DFT results

| Crystal | Space group | System | Theory | Remark | Result |
|---|---|---|---|---|---|
| zinc-blende InP | F-43m | Mn on In's site, net spin 4 μB at charge 0 and 5 μB at charge -1 | HISS | from an extrapolated curve; such values missed their lab check | relaxation energy in charge state 0, from the equilibrium geometry of charge state -1 0.06 eV; HR factor, q = 0, starting at the q = -1 geometry 3.1 |
| the reactant complex of the gas-phase reaction Ru(cymene) + Si(OH)3(Si(OH)3) → Ru(Si(OH)3)2(cymene) | - | triplet; second reactant: a molecular model of an oxygen vacancy, which is an Si-Si bond; surface modeled: silica; cymene: p-cymene | ωB97M-V//ωB97X-D3(BJ) (ωB97X-V for some structures) | not checked against measurements | H(298 K) − ΣH(free reactants, 298 K) -90.8 kJ/mol |
| non-crystalline In-Zn oxide of metal composition In:Zn = 1:5 | - | O atom (bonded to 2 In and 2 Zn; 2.67 Å from the defect) at an O vacancy holding one H (charge -1; as H on metal; the missing O was bonded to 1 In and 3 Zn; nearest metals Zn at 1.7 Å, Zn at 1.9 Å, In at 2.1 Å, Zn at 2.6 Å and Zn at 2.9 Å) | r2SCAN | not checked against measurements; a learned potential made the glass; it may ionize in a larger cell; metals trap two of the electrons, and in HSE06 such forms are almost never as stable as charge +1; without the cell's charged background, about 0.2 eV higher per unit of positive charge; with the core hole its sign may differ | initial-state O 1s core-level binding energy shift relative to the O average in the defect-free film -0.07 eV; O 1s binding energy shift in the initial-state approximation, relative to the same atom without the defect -0.20 eV |
| Ni(CO)4/NiAl(110) adsorption system (Al/Ni-terminated, 6.4 CO/nm² preadsorbed) | - | 0.94 nm² of surface per periodic cell | rev-vdW-DF2 | this method missed its lab check on clean surfaces; an adsorbed state may be short-lived; it binds differently on the clean surface | change in E_ads with respect to the pristine surface (positive = less strongly bound) 1.40 eV |
| α-cristobalite SiO2(101) surface with 4.9 single silanol groups per nm² | - | band of the rock of CH3 bonded to C (mixed with the skeletal bend at O bonded to two Al and C; skeletal bend at Al bonded to C and three O; the 5th highest in wavenumber of 5 such; 3 modes per cell) at the reacting site after the step O-SiMe3* + [AlMe2(OiPr)]2 → O-Al2Me3(OiPr)2* + SiMe4 (earlier: SiMe3(NMe2) binds at O-H and loses NMe2 as HNMe2), cell covering 1.6 square nanometres | PBEsol | not checked against measurements; the product may have lower forms; less sure, as it couples to atoms that were held; rough, from few k-points | IR intensity per cell summed over both in-plane directions 57 km/mol |
| zinc-blende GeSi | F-43m | Co on Ge's site, ordered model, neutral, 1 unpaired electron, 1e20 defects/cm³ | r2SCAN + T-matrix and Boltzmann transport | this method missed its lab check; leaves out scattering by the defect's spin or reorientation; rough, as its electronic state depends on the k-points; the real, disordered material conducts heat much less well | relative decrease in lattice thermal conductivity κL at 300 K 74 %; 1/κ_defective − 1/κ_pristine at 300 K 23 m K/kW |
| SiH2Cl adsorbed on Ni-terminated δ-Ni2Si(100) (axes b < a < c) precovered with 2.9 CH2CHCH2 per nm² | - | 1.05 nm² of surface per periodic cell | rev-vdW-DF2 | the layer rearranges into a higher form than its reference, and a lower one may exist | nearest surface Ni distance from adsorbate Si 2.21 Å; nearest surface Ni distance from adsorbate H 1.63 Å; maximum Si-H bond length within the adsorbate 1.68 Å; Si–Cl bond distance in the adsorbate 2.12 Å |
| amorphous In-Ga-Zn oxide (In:Ga:Zn = 2:1:2) | - | In atom (bonded to 5 O; 3.37 Å from the defect) at an O vacancy (charge 0; the missing O was bonded to 2 Ga and 1 Zn; nearest metals Ga at 1.3 Å, Zn at 1.9 Å, Ga at 2.7 Å, Zn at 2.8 Å and In at 3.4 Å) | r2SCAN | not checked against measurements; a learned potential made the glass; includes a lasting rearrangement of the glass; with the core hole its sign may differ | initial-state In 1s core-level binding energy shift relative to the In average in the defect-free film 0.06 eV; In 1s binding energy shift in the initial-state approximation, relative to the same atom without the defect -0.18 eV |